DFT results

crystal & symmetry & system & functional & remark & result \\
\hline
Ir vacancy in the (100) surface of fcc Ir & - & in a larger cell of 175 sites, ideal cut & RPBE & not checked against measurements & bulk-referenced formation energy 0.63 eV \\
silicon & Fd-3m, no. 227 & O_Si at the ISF on the (111) plane, charge 0, relative to its site in the bulk & HSE06 on r2SCAN geometries (VASP) & not checked against measurements & relative energy of the site with local hexagonal stacking at a distance of 0.4 Å from the middle of the fault -0.033 eV; relative energy of the site with local hexagonal stacking at a distance of 2.8 Å from the middle of the fault 0.023 eV \\